Calculated properties

We ran r²SCAN on perovskite MgNi3C (remark: the magnetic order is undecided) and found that its total magnetic moment per atom is 0.11 Bohr magnetons per atom.
We ran r²SCAN+rVV10 on CdIn2GeP4 in Pmn21 and found that its E_form is -0.25 eV atom⁻¹.